Computed values

Ag₂CuMg₃ in P4/mmm, No. 123
functional: GGA-PBEsol
density of states within about 0.2 eV of the Fermi energy: 0.308 states/eV per atom
Drude ħω_p (rms average over x, y and z): 8.227 eV
ab-plane unscreened plasma frequency: 8.338 eV
c-axis unscreened plasma energy: 8.000 eV
⟨ρλ⟩ (orientational average): 9.099 10⁻¹⁶ Ω m²
product of resistivity and electron mean free path in the ab plane: 8.796 10⁻¹⁶ Ω m²

VWSi₂C₄ in P3m1, No. 156
functional: RPA@r2SCAN
formation energy from the elements: 0.13 eV atom⁻¹

Li4Pd4Ge in I4/mmm
functional: GGA-PBEsol
mean atomic volume: 13.4 Å³/atom

ordered In₀.₈Ga₀.₂As₀.₆Sb₀.₄ in R3m, No. 160
functional: HSE12s
theoretical band gap: 0.00 eV